Task: estimate the hybrid DFT (HSE06) result for orthorhombic Ba₅P₄ [Cmce] (+1.5% biaxial strain in the (001) plane).
Answer: theoretical energy band gap 1.60 eV